DFT results

Within r2SCAN+rVV10, the (100) surface of rock-salt BaSe [Fm-3m] (ending in BaSe over BaSe) is found to have a surface energy of 0.44 J/m2.